Calculated properties

Formula & Space group & Theory & Result \\
\hline
Cu₄In & Imma & DFT (r2SCAN) & optical absorption per unit volume of a small spherical particle in water between 400 and 700 nm 25 μm²/μm³; optical absorption per unit volume of a small spherical particle in water between 700 and 1350 nm 1.9 μm²/μm³ \\
BiPtO₃ & P2₁/m & hybrid DFT (HSE06) & calculated energy gap 1.95 eV \\